Calculated properties

| compound | symmetry | case | method | result |
|---|---|---|---|---|
| U2Ir2Sn | P4/mbm | neutral U vacancy, 30-atom cell | TASK | D(E) averaged from about 0.4 eV below to about 0.4 eV above EF 1.326 states/eV per atom; spin polarization ratio near the Fermi energy 62.61 %; total spin moment per cell 20.23 μB; largest on-site spin moment 2.100 μB |
| MgTiZn6 | P4/mmm | neutral Zn-on-Mg antisite, 32-atom cell | r2SCAN | average outward movement of the atoms coordinating the defect site -0.042 Å; largest displacement magnitude among host-lattice atoms 0.050 Å |
| TaFeAs | Pnma, no. 62 | vanadium-on-tantalum substitution, 1 in every 8 substituted | HSE06 | D(E) averaged from about 0.4 eV below to about 0.4 eV above EF 0.249 states/eV per atom |
| Zr15SnNb4C8N12 | Cm | - | PBEsol | a-axis lattice constant 11.22 Å; b-axis lattice constant 6.474 Å; unit-cell parameter c 13.69 Å |
| Ti₃Cu₂Al₄ | C2/m, no. 12 | - | r2SCAN | a-axis lattice constant 9.323 Å; b-axis lattice constant 4.248 Å; unit-cell parameter c 7.900 Å; density ρ 4.665 g cm⁻³; ⟨dNN⟩ 2.515 Å; cell angle beta (conventional cell) 120.5 degrees |
| InGaS2 | C2/c | (001) surface, 11.9 Å film | WC | surface energy 0.49 J m-2 |
| YGe₂TaO₈ | I4̄m2, no. 119 | neutral germanium vacancy (VGe) (site 2 of 2), 36-atom simulation cell | SCAN | calculated widest gap in the density of states around EF 2.226 eV; calculated gap between the highest occupied and lowest unoccupied levels 1.169 eV |
| Ag2TeS3 | Cc | (010) surface, 5.7 Å film | HISS+SOC | calculated Eg^dir 3.001 eV |